Calculated properties

Q: What does DFT-r2SCAN give for the C_S defect (site 1 of 3) in AgCu2PS4 (Pmn2_1) (sublattice concentration 1/16)?
A: The a-axis lattice constant is 7.513 Å, the lattice parameter b is 6.261 Å, the c-axis lattice parameter is 6.128 Å, the mean dopant–neighbour distance over the 4 closest atoms is 1.938 Å and the lattice volume change on a per-atom basis is -2.424 %.